DFT results

the baddeleyite-type ZrO₂(1̄11)–Pt(111) interface was studied in r²SCAN+rVV10, where its interfacial separation equals 1.64 Å.

I-42d CdSnAs2(110) on F-43m CuI(110) was studied in r²SCAN+rVV10 with dielectric-dependent hybrid r²SCAN band edges (remark: not checked against measurements), where its valence band lineup (CdSnAs₂ measured from CuI) equals 0.47 eV and its conduction band lineup (CdSnAs₂ measured from CuI) equals -2.28 eV.

Within r²SCAN+rVV10, orthorhombic PtSi(101) deposited on monoclinic ZrSe₃(001) is found to have a minimum distance across the interface d_min of 2.42 Å and an interfacial dipole shift of 0.15 eV.

monolayer BiOI on Fe(110) was studied in r²SCAN+rVV10, where its unrelaxed work of separation W_sep equals 0.728 J/m², its interfacial spacing equals 2.542 Å, its contact work function equals 5.068 eV and its vacuum-level shift ΔE_vac upon sheet adsorption equals -0.908 eV.

hexagonal Ru(0001) deposited on CsCl-type NdHg(111) was studied in r²SCAN+rVV10, where its work of separation W_sep equals 3.05 J/m², its minimum distance across the interface d_min equals 2.51 Å and its work function of Ru minus that of NdHg equals 2.50 eV.

orthorhombic SiSe₂(100) deposited on wurtzite-derived Mg₂PN₃(100) was studied in r²SCAN+rVV10, where its work of separation W_sep equals 0.27 J/m², its minimum distance across the interface d_min equals 2.77 Å and its interfacial dipole shift equals -0.14 eV.

a bilayer with SnS₂ on top of SbI₃ was studied in r²SCAN+rVV10 with HSE06 band edges (remark: this method failed a lab check: barrier for holes), where its valence band lineup (SbI₃ measured from SnS₂) equals 0.919 eV.

the Mo₂N(101)–Bi(0001) interface was studied in r²SCAN+rVV10, where its work of separation W_sep equals 1.37 J/m², its angle of contact equals 0 ° and its interfacial separation equals 1.75 Å.

rhombohedral Y₂C(0001) on an orthorhombic CaSc₂O₄(100) substrate was studied in r²SCAN+rVV10 with HSE06 band edges (remark: this method failed a lab check: a barrier's change between two metals on one substrate), where its Schottky barrier Φn equals 1.17 eV and its Schottky barrier Φp equals 4.03 eV.

Within r²SCAN+rVV10, tetragonal Si₃Ge(112) [diamond structure (110)] deposited on tetragonal ZnSiAs₂(110) is found to have an ideal work of separation of 2.45 J/m², a closest atomic contact across the interface of 2.34 Å and a potential step due to the interface dipole of 0.20 eV.

substitutional C on Ge or Si sites at the Si/Si₀.₇₅Ge₀.₂₅(001) heterointerface (1.66×10¹⁴ cm⁻²) was studied in r2SCAN (remark: the alloy is an ordered stand-in), where its relative energy (Si site in the 2nd Si atomic layer vs. main interface site) equals 0.00 eV and its ΔE vs. main interface site (Si site, Si interior) equals 0.04 eV.

Within r²SCAN+rVV10, P-31m Ta2N(10-10) on Pbca HfO2(010) (remark: this method failed a lab check: work of separation) is found to have a work of separation W_sep of 3.34 J/m².

Within r²SCAN+rVV10 with dielectric-dependent hybrid r²SCAN band edges, tetragonal Ga₂AsP(112) [zincblende (110)] on a tetragonal CuAlSe₂(110) substrate, fit 2 (remark: not checked against measurements) is found to have a valence band lineup (Ga₂AsP measured from CuAlSe₂) of 0.45 eV and a conduction band lineup (Ga₂AsP measured from CuAlSe₂) of -0.27 eV.

Within r2SCAN, crystalline Ag3Au on amorphous HfO2 (remark: a learned potential made the glass; this method failed its lab check) is found to have an effective work function of 4.662 eV.

Within r²SCAN with hybrid band edges, the GaN–Ti₀.₆Ta₀.₄O₂.₂ interface (remark: a learned potential made the glass; this method failed a lab check: barrier for electrons) is found to have a conduction band lineup (Ti₀.₆Ta₀.₄O₂.₂ measured from GaN) of 0.836 eV.

CsCl-type NdCd(110) deposited on tetragonal PbTiO₃(100) was studied in r²SCAN+rVV10 (remark: this method failed a lab check: work of separation), where its work of separation W_sep equals 2.33 J/m².

NiSi(001)/Si(001) junction with Ti replacing Ni at the interface (1.12×10¹⁴ cm⁻²) was studied in HSE06 (remark: the contact is strongly strained; an idealized interface; the same calculation in r2SCAN failed its lab check), where its relative energy (substituting for Ni in atomic layer 3 of NiSi, vs. main interface site) equals 0.00 eV and its energy at the Ni site in bulk NiSi relative to the main interface site equals 1.88 eV.

Pd₃Pb deposited on GaN(0001) was studied in r²SCAN with HSE06 band edges (remark: this method failed its lab check), where its Schottky barrier Φn equals 1.19 eV and its Schottky barrier Φp equals 1.96 eV.

Mg in place of In at the interface of TiN(001) on InP(001) (0.72×10¹⁴ per cm²) was studied in r2SCAN (remark: a nearly equal site gives another shift; the reference site may not be converged; an idealized interface; this method failed its lab check on Si and Ge), where its E_seg (relative to bulk InP) equals -0.47 eV.

Within HSE06+SOC, the interface of CdMgSe (Cd fraction 0.6875) with ZnCdSe (Zn fraction 0.0625), pseudomorphic on CdSe(001) is found to have a conduction band lineup (Zn₀.₀₆₂₅Cd₀.₉₃₇₅Se measured from Cd₀.₆₈₇₅Mg₀.₃₁₂₅Se) of -0.328 eV, a valence band lineup (Cd₀.₆₈₇₅Mg₀.₃₁₂₅Se measured from Zn₀.₀₆₂₅Cd₀.₉₃₇₅Se) of -0.191 eV, a calculated bandgap of Cd₀.₆₈₇₅Mg₀.₃₁₂₅Se of 1.917 eV and a calculated bandgap of Zn₀.₀₆₂₅Cd₀.₉₃₇₅Se of 1.398 eV.

Within r²SCAN+rVV10, hexagonal GaN(112̄0) deposited on rhombohedral MnTiO₃(011̄2) is found to have a work of separation W_sep of 2.56 J/m², a minimum distance across the interface d_min of 1.89 Å and an interfacial dipole shift of 0.45 eV.

cubic GaAs(110) on a cubic Si(110) substrate, fit 3 was studied in r²SCAN+rVV10 with dielectric-dependent hybrid r²SCAN band edges (remark: this method missed its lab check), where its valence band lineup (GaAs measured from Si) equals -0.04 eV and its conduction band lineup (GaAs measured from Si) equals 0.20 eV. Experimentally, the interface of Si with GaAs has a valence band offset of 0.05 eV (in size, GaAs layer deposited on Si, strain state unknown) and a conduction band offset of 0.19 eV (in size, (110) face, amorphous Si on GaAs(110), photoemission).

Within r²SCAN+rVV10, the ScB₂(101̄1)–In(101) interface is found to have a work of separation W_sep of 1.79 J/m², a work of adhesion (capped at twice the metal surface energy) of 1.03 J/m², an angle of contact of 0 ° and an interfacial separation of 2.26 Å.

Within r2SCAN, Ta deposited on GaN(0001̄) is found to have an interfacial energy σ of -0.01 J/m².